formula  space group  system  functional  remark  work function [eV]
Hf2RhAu3  P4mm  (110) surface, 7.4 Å film  DFT-PBEsol  -  4.59
SrNiSiN  P4/nmm, #129  (100)-oriented surface, 7.5 Å film  v2-sregTM  -  3.00
Y2CuGa  -  (110) slab, about 7 Å thick  hybrid DFT (HSE06)  -  3.68
Ti4Fe  I4/m, #87  (100)-oriented surface, 14.1 Å film  DFT (r2SCAN)  -  3.76
UB2O6  -  Si substituting for B in a sheet, 1 in 6  DFT-PBEsol  -  4.91
Co5NiGa6  -  (010) film, about 12 Å thick ({110} on the underlying cubic axes), with Rh for the outermost Co  hybrid DFT (HSE06)  -  4.81
RuRh2Pd  P4/mmm, #123  (110)-oriented surface, 7.6 Å film  DFT (r2SCAN)  -  4.98
Hf2CoSn  P21/m  (100) surface, 16.3 Å film  r2SCAN+rVV10  -  4.38
Sc2SbS  R3m, #160  (11-20)-oriented surface, 7.4 Å film  DFT-PBEsol  -  3.83
δ-Al3Ni2  P-3m1, #164  (11-20)-oriented surface, 6.0 Å film  DFT-PBEsol  -  4.74
ScZrRh2  Fm-3m, #225  (110)-oriented surface, 4.6 Å film  HSEsol  doubtful  3.83
TaWCN  P-6m2, #187  (11-20)-oriented surface, 4.4 Å film  optB88-vdW  -  4.61